Computed values

* defect chalcopyrite ZnGa2Se4 [I-4]: r2SCAN formation energy -0.77 eV per atom
* ScPt2Ag [I4/mmm]: HSE06 theoretical band gap 0.00 eV